DFT results

rock salt rubidium chloride by DFT (LDA) -> polycrystalline longitudinal elastic wave velocity vl 3.364 km/s, vt (polycrystal) 1.779 km/s, ΘD (elastic) 185.4 K; vs experiment: longitudinal speed of sound = 3.074 km/s (rock salt, 298 K, Hill average of single-crystal elastic constants, ultrasonic pulse), transverse speed of sound = 1.62 km/s (B1, polycrystal), Debye temperature = 168.8 K
CoRhAs2 in Pmn21 by DFT-HSE06 -> polycrystalline longitudinal elastic wave velocity vl 5.496 km/s, vt (polycrystal) 2.886 km/s, ΘD (elastic) 397.3 K
gallium(III) antimonide (GaSb) by DFT-r2SCAN -> polycrystalline longitudinal elastic wave velocity vl 4.174 km/s, vt (polycrystal) 2.447 km/s, ΘD (elastic) 263.4 K; vs experiment: longitudinal speed of sound = 4.26 km/s (298 K), transverse speed of sound = 2.52 km/s, Debye temperature = 269 K (cubic, 300 K)
Ba₃La in Pmm2 by DFT-PBEsol -> polycrystalline longitudinal elastic wave velocity vl 2.100 km/s, vt (polycrystal) 1.190 km/s, ΘD (elastic) 107.8 K